Simulation summary

ScTaNi4Ga2 (Amm2)
functional: PET-OMat-S (machine-learned potential)
average volume per atom: 14.1 Å³ per atom

monoclinic RuFeP2 (C2)
functional: PET-OMat-S (machine-learned potential)
B0: 182 GPa

V4ZnC2S (P-6m2), (11-20) surface, 7.5 Å film
functional: HSE
electronic density of states near the Fermi level (within about 0.2 eV): 0.352 states/eV per atom

monoclinic Pd3MgP (P2_1/m), (010) facet, thickness t = 7.8 Å
functional: HSE
calculated band gap: 0.00 eV

Pt4NiCo5 (Cmmm)
functional: HSE
average volume per atom: 13.7 Å³ per atom

orthorhombic Ag2BaGeSe2S2 (Fmm2)
functional: revTPSS
remark: doubtful: it includes the strain energy of another functional's geometry
mixing energy relative to BaAg2GeS4 and BaAg2GeSe4 in the I-42m structure: 6.127 meV per atom

monoclinic MnCr2TiO8 (Cm)
functional: r²SCAN
D_calc: 4.185 g cm⁻³
average nearest-neighbor distance: 1.816 Å
a-axis length: 11.89 Å
cell parameter along the b axis: 3.746 Å
c-axis lattice parameter: 6.234 Å
lattice parameter β (conventional cell): 107.0 °

trigonal GeI2 (P-3m1), 2D form, 1L
functional: HSE12s
calculated band gap: 2.79 eV

orthorhombic In2ScN3 (Immm), (010) facet, thickness t = 11.6 Å
functional: GGA-PBEsol
surface formation energy: 0.95 J/m²

MoCuO4-III, (010) facet, thickness t = 4.8 Å
functional: r²SCAN
remark: not the ground state; doubtful: two programs disagree under PBEsol
magnetization M: 0.17 μB/atom

Ti5CN4 (I4/mmm)
functional: HSE12s
electronic density of states near the Fermi level (within about 0.2 eV): 0.313 states/eV per atom

tetragonal Zn4NiRh2 (I4/mmm), aluminum on the zinc site (Al(Zn)), 1 out of 16
functional: GGA-PBEsol
electronic density of states near the Fermi level (within about 0.4 eV): 0.260 states/eV per atom

Lu4Zr3TiO14 (R-3m)
functional: OFR2
calculated band gap: 2.49 eV

TiSi3TaC5 (P3m1), B substituting for C (site 2 of 5), 1 in 20
functional: GGA-PBEsol
energy of substitution: 1.32 eV

trigonal BiInCsH (P3m1), (11-20) facet, thickness t = 4.8 Å
functional: HSE
calculated band gap: 1.70 eV

tetragonal CoLaGeN (P4/nmm), neutral oxygen in an interstitial position (O(i)), 32-atom supercell
functional: rev-vdW-DF2
electronic density of states near the Fermi level (within about 0.4 eV): 0.411 states/eV per atom

tetragonal Zn6CdMgS8 (P-42m), neutral sulfur monovacancy (V(S)) (next to 1 Cd and 3 Zn), 32-atom supercell
functional: GW (G0W0@r2SCAN)
calculated largest energy gap near the Fermi level: 2.639 eV
calculated E_LUMO − E_HOMO: 2.639 eV

cubic ZnNiCoTi (F-43m)
functional: HSE
electronic density of states near the Fermi level (within about 0.2 eV): 0.644 states/eV per atom
mean Fermi velocity ⟨vF⟩: 3.791 10⁵ m/s

tetragonal UCaLiF8 (I-4), neutral hydrogen in an interstitial position (H(i)), 33 atoms per supercell, pure elements as reference
functional: GGA-PBEsol
formation enthalpy: -0.39 eV

tetragonal ZnCu2I4 (I-42m), (101) facet, thickness t = 21.3 Å
functional: r2SCAN+D3(BJ)-ATM
ionisation energy: 5.38 eV

monoclinic ZrIn2Te3 (C2/m), (010) facet, thickness t = 6.4 Å
functional: HSE
calculated band gap: 0.46 eV

Ca2Sn2Se3S (I4/mmm)
functional: GGA-PBEsol
average volume per atom: 25.3 Å³ per atom

trigonal TcNiBr6 (P-31m)
functional: HSE
remark: doubtful: the run may have ended in a false, metastable or unconverged electronic or spin state
calculated largest energy gap near the Fermi level: 1.591 eV
calculated E_LUMO − E_HOMO: 1.591 eV
maximum site-projected spin moment: 1.556 μB

orthorhombic SnZrSe4 (Cmc2_1), 2D form, 1L
functional: rVV10
calculated band gap: 0.86 eV

rhombohedral In4MnMgS8 (R3m), chlorine on the sulfur site (Cl(S)) (next to 3 In and 1 Mg), 1 out of 16
functional: SevenNet-l3i5 (machine-learned potential)
remark: not the ground state
energy of substitution: -0.50 eV

hexagonal PtLaSb (P6_3mc), neutral interstitial lanthanum (La(i)), 24 atoms per supercell, pure elements as reference
functional: HSE
remark: doubtful: it includes the strain energy of another functional's geometry
formation enthalpy: 3.18 eV

Cs5KBi2 (P-6m2), neutral K-on-Cs antisite (next to 3 Bi and 6 Cs), 32-atom cell, from the pure elements
functional: HSE
remark: doubtful: it includes the strain energy of another functional's geometry
formation enthalpy: -0.17 eV

Ir3Ga2Al (P4/mmm), In substituting for Ga, 1 in 8
functional: AM05
remark: doubtful: the average over energy may be far from the value at the Fermi level itself, and can even change the other way
electronic density of states near the Fermi level (within about 0.4 eV): 0.275 states/eV per atom

monoclinic Mg3Sr2BaO6 (C2)
functional: r²SCAN
hole effective mass mh* harmonically averaged over directions: 2.897 m₀
arithmetic mean of the Voigt and Reuss shear moduli: 41.42 GPa
Young's modulus E in the Hill approximation: 107.7 GPa
mixing energy relative to BaMgO2 and SrMgO2 in the P3121 structure: 3.807 meV per atom
VRH Poisson's ratio: 0.300
polycrystalline longitudinal elastic wave velocity vl: 5.867 km/s

triclinic SiO2 (P1), tin on the silicon site (Sn(Si)) (site 1 of 4), 1 out of 16
functional: r²SCAN
remark: doubtful: it includes the strain energy of another functional's geometry
energy of substitution: 5.07 eV

cubic In2La6CO (Fm-3m), scandium on the indium site (Sc(In)), 1 out of 8
functional: SCAN+rVV10
electronic density of states near the Fermi level (within about 0.4 eV): 0.659 states/eV per atom

monoclinic Sc2AsSb (C2/m)
functional: r²SCAN
electronic density of states near the Fermi level (within about 0.4 eV): 0.169 states/eV per atom